1. hexagonal Li₃P, (0001) in-plane biaxial strain of +3%, no out-of-plane cell relaxation: revPBE+D3(BJ) calculated E_g (direct) 2.166 eV
2. SnCl₄ (#13): PBE+D3(BJ) mass density 3.180 g/cc, mean nearest-neighbour distance 2.414 angstrom, length of lattice vector a 6.350 angstrom, unit-cell parameter b 7.261 angstrom, lattice parameter c 6.219 angstrom, conventional unit cell angle β 108.4 degrees
3. SnSiO4 (Cmmm), on the lattice of SnGeO4: MACE-MPA-0 (machine-learned potential) incompressibility 145 GPa
4. WC₃O₈ (#5), at 16 GPa: GGA-PBEsol V/N 8.3 Å3/atom
5. ZrTi₂O₆ (#5), (100)-plane biaxial strain: -1.5%: GGA-PBEsol V/N 20.4 Å3/atom
6. ZrSeTe, 2D slab: GGA-PBE mean nearest-neighbour distance 2.767 angstrom, thickness d from the bottommost to the topmost atom 3.366 angstrom, length of lattice vector a 3.881 angstrom, average distance from the Zr site to its 6 nearest neighbors 2.807 angstrom
7. SnSSe, 2D slab: HSE calculated band gap 1.70 eV
8. half-Heusler ScAuSn: MACE-MPA-0 (machine-learned potential) G_VRH 34.67 GPa, polycrystalline Young's modulus (Hill) 91.22 GPa, C11 121.3 GPa, C12 62.84 GPa, C44 38.85 GPa, ν_H 0.315
9. IrCoCuAl (#216): GGA-PBEsol density of states N(E) averaged over approximately E_F ± 0.2 eV 1.039 states/eV per atom, mean carrier speed at the Fermi energy 2.726 10⁵ m/s, spin polarization P close to the Fermi level -60.45 %, maximum spin magnetic moment on a single atom 0.875 μB, isotropically averaged Drude plasma energy 4.960 eV, mean ρ_0 × λ over crystal directions 8.074 10⁻¹⁶ Ω m²
10. HfVSe4, sheet: PW91 total magnetic moment per atom 0.19 Bohr magnetons per atom
11. 4H-SiC, at 8 GPa: GGA-PBE calculated band gap 2.22 eV; vs lab value: SiC (4H, P63mc) at ambient pressure: band gap 3.25 eV (300 K)
12. ordered Sn₀.₁₂₅Ge₀.₁₂₅Si₀.₇₅ (#111), at 2 GPa: GGA-PBE (remark: without LO-TO splitting) maximum zone-center phonon frequency (no LO-TO splitting) 472 1/cm